First-principles data

| Compound | Symmetry | Theory | Lowest optical phonon frequency at Γ (imaginary shown as negative) [cm^-1] |
|---|---|---|---|
| Pd5Ni5Ta2 | Pmmm, orthorhombic | PET-OMat-S (machine-learned potential) | 65.53 |